gas-phase dissociative ionization e⁻ + Si(iPr)Cl3 → Si(iPr)Cl2 + Cl⁺ + 2 e⁻ / PBE0-D3(BJ)//ωB97X-D3(BJ) (remark: not checked against measurements) / thermochemical threshold energy at 0 K 17.66 eV
amorphous InGaZnO$_{4}$ (a-InGaZnO$_{4}$), O atom (bonded to 2 Ga and 1 Zn; 2.71 Å from the defect) at interstitial H (charge -1; as H on metal; nearest metals Ga at 1.9 Å, In at 1.9 Å, Ga at 3.2 Å, Ga at 3.2 Å and Ga at 3.4 Å) / DFT-r2SCAN (remark: not checked against measurements; a learned potential made the glass; usually not the lowest form at this charge; includes a lasting rearrangement of the glass; without the cell's charged background, about 0.2 eV higher per unit of positive charge; with the core hole its sign may differ) / initial-state O 1s binding-energy shift (relative to its element's mean in the defect-free film) 0.26 eV / initial-state O 1s binding-energy shift (relative to the same atom without the defect) -0.05 eV